[r2SCAN+U] K8Li3Cr4O16 (space group P1): DOS at the Fermi level = 0.29 per eV per atom
[r²SCAN] Ni₃InSn₅ (space group No. 191): DOS at the Fermi level = 0.62 per eV per atom
[r²SCAN] RhPtZnAl (space group No. 216): DOS at the Fermi level = 0.51 per eV per atom
[r²SCAN] CoAl₃ (space group No. 194): DOS at the Fermi level = 0.17 per eV per atom
[r²SCAN] Ca2PtZn (space group Amm2): DOS at the Fermi level = 0.51 per eV per atom
[r²SCAN] La₂Sc₂As₂O (space group No. 139): DOS at the Fermi level = 0.69 per eV per atom
[r²SCAN] Fe8As (space group I4/mmm): DOS at the Fermi level = 0.61 per eV per atom
[r²SCAN] Ca2IrZn3 (space group R-3m): DOS at the Fermi level = 0.58 per eV per atom